Ba₂CaB₆O₁₂ (R3̄c), CB electrons
functional: HSE06 + spin-orbit coupling
Seebeck coefficient S at T = 300 K and doping concentration 1e+18 cm⁻³: -420 uV/K
Seebeck coefficient S at T = 300 K and doping concentration 1e+19 cm⁻³: -228 uV/K
Seebeck coefficient S at T = 300 K and doping concentration 1e+20 cm⁻³: -77 uV/K

CrVS3 (P21/m)
functional: DFT-r2SCAN
rms displacement of S along the a axis at 298 K: 0.077 angstrom
rms displacement of S along the b axis at 298 K: 0.075 angstrom
root mean square atomic displacement (S, ∥ c, 298 K): 0.082 angstrom